DFT results

Formula  Space group  Case  Functional  Remark  Result
HgBeZnTe₃  P3m1  -  DFT-LDA  -  average volume per atom 27.0 Å³ per atom
NbMn₄Mg  F4̄3m  -  GGA-PBEsol  -  average volume per atom 12.6 Å³ per atom
Ti₅NbC₂N₄  Amm2  -  MACE-MPA-0 (machine-learned potential)  -  average volume per atom 10.8 Å³ per atom
Al4NP3  Amm2  +1.5% biaxial strain in the (001) plane  PBE0  doubtful  calculated band gap E_g 0.86 eV